crystal	space group	functional	remark	average volume per atom [Å3/atom]
Ba3PbO4	Amm2	SevenNet-l3i5+D3(BJ) (machine-learned potential)	-	21.0
ZrNbSe3Te	Pm	BEEF-vdW	-	26.2
V2Rh2In	I4/mmm	r2SCAN	-	14.8
Ir3Zn2Ga	Cmmm	SevenNet-0 (machine-learned potential)	-	14.1
Ag3SnSb	P21/m	r2SCAN	-	21.5
CsRb2Au3SbAs	Cm	PBEsol	-	31.6
LiCa2NTe	C2/m	PBEsol	doubtful: it relaxed to a cell whose proportions differ from the given one's by over 8%	19.7
Mg2CdSe3	C2/m	PBEsol	-	21.0
Al3P2Sb	Imm2	PBEsol	-	23.0
Cu12AlGe3	Im-3m	r2SCAN	-	12.3
Zr3RhN	Cmcm	PET-MAD-S 1.6 (machine-learned potential)	-	16.8
MoCu4Ni3	Pmm2	PET-OMat-S (machine-learned potential)	-	12.0